Y$_{3}$GeO$_{7}$ in C222$_{1}$ by r2SCAN -> calculated density 5.41 g cm⁻³, energy above the convex hull of competing phases 92 meV per atom, atomisation energy per atom 6.38 eV per atom
HfRh in Pm-3m by r²SCAN+rVV10 -> calculated density 13.71 g cm⁻³, energy above the convex hull of competing phases 67 meV per atom, atomisation energy per atom 7.13 eV per atom, DOS at E$_{F}$ 0.86 per eV per atom